dissociation of adsorbed NH3 to adsorbed NH2 and H on Ru(0001) with 2.5 preadsorbed acetylacetonate ligands per nm², 1.59 nm² cell, acac: acetylacetonate
functional: r²SCAN+rVV10//rev-vdW-DF2
remark: the same calculation in rev-vdW-DF2 missed its lab check on clean surfaces' barriers; the barrier may be too high, as the path starts above the reactants' lowest state
activation energy from the adsorbed reactant: 1.68 eV
reverse barrier referenced to the products adsorbed separately: 1.72 eV
transition-state energy relative to the gas-phase reactant: 0.19 eV

the reaction NH3* → NH2* + H* on Mo(110) precovered with 12.5 CO per nm², 1.12 nm² cell
functional: r²SCAN+rVV10//rev-vdW-DF2
remark: the same calculation in rev-vdW-DF2 missed its lab check on clean surfaces' barriers
activation energy from the adsorbed reactant: 1.15 eV
TS energy shift, covered minus clean surface, gas-referenced: 0.19 eV

surface reaction CH3C(CH2)CH3_ads → CH3C(CH2)CH2_ads + H_ads on NiAl(110), Al/Ni termination
functional: r²SCAN+rVV10//rev-vdW-DF2
remark: the same calculation in rev-vdW-DF2 missed its lab check
activation energy from the adsorbed reactant: 0.96 eV
transition-state energy relative to the gas-phase reactant: 0.41 eV

bond scission of adsorbed CHC(CF3)O that gives CC(CF3)O* and H* on rhodium (111)
functional: optB88-vdW//rev-vdW-DF2
remark: the same calculation in rev-vdW-DF2 missed its lab check
activation energy from the adsorbed reactant: 0.59 eV

bond scission of adsorbed CHC that gives C2* and H* on tungsten (110)
functional: RPBE//rev-vdW-DF2
activation energy from the adsorbed reactant: 1.08 eV

reaction Ti(N(CH3)2)Cl* → Ti(N(CH3)2)* + Cl* on Si-terminated C49-TiSi2(021) (axes a < c < b)
functional: r²SCAN+rVV10//rev-vdW-DF2
remark: the same calculation in rev-vdW-DF2 missed its lab check
activation energy from the adsorbed reactant: 0.78 eV

dissociation of HCO* into CO* and H* on Si-terminated hexagonal MoSi2(10-11)
functional: r²SCAN+rVV10//rev-vdW-DF2
remark: the same calculation in rev-vdW-DF2 missed its lab check; the saddle has no imaginary mode on a rigid slab; a much lower path may exist; the saddle is mainly another motion than the bond's breaking
activation energy from the adsorbed reactant: 1.33 eV

the reaction Ru(acac)(CO)2* → Ru(CO)2* + acac* on Al-terminated RuAl(100), acac: acetylacetonate
functional: r²SCAN+rVV10//rev-vdW-DF2
remark: the same calculation in rev-vdW-DF2 missed its lab check; an earlier saddle may be higher
activation energy from the adsorbed reactant: 0.44 eV

the reaction CHOH* → CH* + OH* on Ir(111) precovered with 7.8 CH per nm², 1.03 nm² cell
functional: RPBE//rev-vdW-DF2
activation energy from the adsorbed reactant: 0.94 eV
reverse barrier referenced to the products adsorbed separately: 0.84 eV
TS energy shift, covered minus clean surface, gas-referenced: 0.69 eV